Computed values

- reaction Ru(C2H5)Cp(CO)2* → Ru(C2H5)(CO)2* + (Cp)* on Ru(10-15) precovered with 8.9 CO per nm², A = 1.69 nm²: optB88-vdW//rev-vdW-DF2 (remark: the same calculation in rev-vdW-DF2 missed its lab check on clean surfaces' barriers; the barrier may be far too high, as the path may not begin at the reactant's lowest pose; any barrier to entering the layer is left out; DFT didn't follow the whole path) transition-state energy referenced to the vapour-phase reactant -0.69 eV
- decomposition of MoCl5* to MoCl4* + Cl* over silicon-terminated Mo3Si(110) with preadsorbed molybdenum (17.7 atoms/nm²), A = 1.35 nm²: RPBE//rev-vdW-DF2 (remark: a reactant or product has no intact minimum; further bonds break past the saddle) transition-state energy referenced to the vapour-phase reactant -5.93 eV
- reaction Ru(CO)4* → Ru(CO)3* + CO* on Ru/Si-terminated CsCl-type RuSi(110) precovered with 4.1 CO per nm², A = 0.97 nm²: rev-vdW-DF2 (remark: this method missed its lab check on clean surfaces' barriers; the barrier may be too high, as the path starts above the reactants' lowest state; the saddle has no imaginary mode on a rigid slab) transition-state energy referenced to the vapour-phase reactant -2.82 eV
- the reaction HI* → H* + I* on Rh(111) precovered with 1.9 (MeCp) per nm², 1.57 nm² cell: optB88-vdW//rev-vdW-DF2 (remark: the same calculation in rev-vdW-DF2 missed its lab check on clean surfaces' barriers; any barrier to entering the layer is left out; the saddle is mainly another motion than the bond's breaking) transition-state energy referenced to the vapour-phase reactant -0.62 eV
- bond-breaking step MoO2I2* → MoO2I* + I* on hydrogen-precovered molybdenum (110), 10.7 H nm⁻², A = 1.12 nm²: RPBE//rev-vdW-DF2 transition-state energy referenced to the vapour-phase reactant -2.33 eV, ΔΔE_TS (covered − clean, each vs. gas phase) 1.36 eV
- surface reaction SiH4(ads) → SiH3(ads) + H(ads) on Ni/Si-terminated NiSi(111) initially covered with 6.9 Cl adatoms per nm², A = 1.16 nm²: optB88-vdW//rev-vdW-DF2 (remark: the same calculation in rev-vdW-DF2 missed its lab check on clean surfaces' barriers; any barrier to entering the layer is left out) transition-state energy referenced to the vapour-phase reactant 0.19 eV
- reaction H2O2* → 2 OH* on Ir(111) precovered with 1.9 hfac per nm², 1.61 nm² cell, hfac: hexafluoroacetylacetonate: r2SCAN+rVV10//rev-vdW-DF2 (remark: the same calculation in rev-vdW-DF2 missed its lab check on clean surfaces' barriers; the saddle has no imaginary mode on a rigid slab; any barrier to entering the layer is left out; the saddle is mainly another motion than the bond's breaking; the top lies below the separated reactants or products) transition-state energy referenced to the vapour-phase reactant -1.23 eV
- the reaction Cu(Me-amd)* → Cu(CH3NC(CH3)NCH2)* + H* on Al-terminated θ-CuAl2(001) precovered with 16.4 H per nm², 1.46 nm² cell, Me-amd: N,N'-dimethylacetamidinate: optB88-vdW//rev-vdW-DF2 (remark: the same calculation in rev-vdW-DF2 missed its lab check on clean surfaces' barriers; the barrier may be too high, as the path starts above the reactants' lowest state; the surface itself rearranges; the layer rearranges into a higher form than its reference, and a lower one may exist; the search may have missed a lower arrangement of the layer; may include a further rebuilding of the surface) transition-state energy referenced to the vapour-phase reactant -3.16 eV, ΔΔE_TS (covered − clean, each vs. gas phase) 0.69 eV
- the reaction Al(N(CH3)2)2(Cp)* → Al(N(CH3)2)(Cp)* + N(CH3)2* on Al-terminated Ni2Al3(10-11): optB88-vdW//rev-vdW-DF2 (remark: the same calculation in rev-vdW-DF2 missed its lab check) transition-state energy referenced to the vapour-phase reactant -2.46 eV
- elementary step Al(CH3)2Cl* → Al(CH3)Cl* + CH3* on IrAl(110) (Al/Ir termination) precovered with 2.9 PF3 per nm², A = 1.02 nm²: RPBE//rev-vdW-DF2 (remark: the saddle has no imaginary mode on a rigid slab) transition-state energy referenced to the vapour-phase reactant 0.22 eV
- the reaction Al(C2H5)2(Cp)* → Al(C2H5)2* + (Cp)* on Al/Ru-terminated RuAl(110): rev-vdW-DF2 (remark: this method missed its lab check) transition-state energy referenced to the vapour-phase reactant -3.01 eV
- the reaction Si3H8* → SiH3SiH2* + SiH3* on Si-terminated C54-TiSi2(111) precovered with 10.3 CH3 per nm², 1.36 nm² cell: RPBE//rev-vdW-DF2 (remark: the layer has a lower arrangement that the search missed; the surface itself rearranges; may include a further rebuilding of the surface; only an estimate, as no saddle converged) transition-state energy referenced to the vapour-phase reactant 3.60 eV
- reaction Mo(C6H6)2* → Mo(cyclo[CCHCHCHCHCH])(C6H6)* + H* on Si-terminated tetragonal MoSi2(112) precovered with 4.8 I per nm², A = 1.65 nm²: optB88-vdW//rev-vdW-DF2 (remark: the same calculation in rev-vdW-DF2 missed its lab check on clean surfaces' barriers; the surface itself rearranges; the layer rearranges into a higher form than its reference, and a lower one may exist; any barrier to entering the layer is left out; only an estimate, as no saddle converged) transition-state energy referenced to the vapour-phase reactant -0.01 eV
- the reaction AlH3(N(CH3)3)* → AlH2(N(CH3)3)* + H* on Al/Sc-terminated Al3Sc(111) precovered with 3.4 N(CH3)2 per nm², 1.16 nm² cell: r2SCAN+rVV10//rev-vdW-DF2 (remark: the same calculation in rev-vdW-DF2 missed its lab check on clean surfaces' barriers; the layer rearranges into a higher form than its reference, and a lower one may exist) transition-state energy referenced to the vapour-phase reactant -0.51 eV
- the reaction WCl6* → WCl5* + Cl* on Si-terminated tetragonal WSi2(112) precovered with 4.8 I per nm², 1.24 nm² cell: optB88-vdW//rev-vdW-DF2 (remark: the same calculation in rev-vdW-DF2 missed its lab check on clean surfaces' barriers; the saddle has no imaginary mode on a rigid slab; the layer rearranges into a higher form than its reference, and a lower one may exist) transition-state energy referenced to the vapour-phase reactant -0.37 eV
- CoH(PF3)4(ad) → Co(PF3)4(ad) + H(ad) on Co/Si-terminated CoSi(100) precovered with PF3 at 2.6 × 10¹⁴ cm⁻², A = 1.56 nm²: RPBE//rev-vdW-DF2 transition-state energy referenced to the vapour-phase reactant 1.59 eV
- reaction H2* → 2 H* on Al-terminated γ-TiAl(110) precovered with 7.3 I per nm², A = 1.37 nm²: RPBE//rev-vdW-DF2 (remark: the surface itself rearranges; counts from the reactant's rearranged layer; the search may have missed a lower arrangement of the layer; may include a further rebuilding of the surface; the saddle is mainly another motion than the bond's breaking) transition-state energy referenced to the vapour-phase reactant 1.05 eV
- reaction Rh(CH2CHCH2)(CO)2* → Rh(CO)2* + CH2CHCH2* on Si-terminated MnP-type RhSi(011) (axes b < a < c) precovered with 3.8 CH2CHCH2 per nm², A = 1.58 nm²: optB88-vdW//rev-vdW-DF2 (remark: the same calculation in rev-vdW-DF2 missed its lab check on clean surfaces' barriers; the layer has a lower arrangement that the search missed; the saddle has no imaginary mode on a rigid slab; the surface itself rearranges; any barrier to entering the layer is left out) transition-state energy referenced to the vapour-phase reactant -1.32 eV
- the reaction SiHCl3* → SiCl3* + H* on Si-terminated CoSi2(111) precovered with 1.3 iPr-amd per nm², 1.49 nm² cell, iPr-amd: N,N'-diisopropylacetamidinate: RPBE//rev-vdW-DF2 transition-state energy referenced to the vapour-phase reactant 2.08 eV